Simulation summary

BN (F-43m), vanadium (V, which isn't a vacancy) on B's site, charge -1, spin 3/2, about C3v symmetry, nucleus: B with 4 N at 1.50 to 1.59 Å, 2.57 Å from the atom with the most spin, mean of 3 alike
functional: r2SCAN on HSE06 geometries
remark: in a test radical the isotropic part was over 25% off the all-electron value
¹¹B Fermi contact term A$_{iso}$: 4.00 MHz
b(¹¹B) (A∥ = a + 2b): 1.31 MHz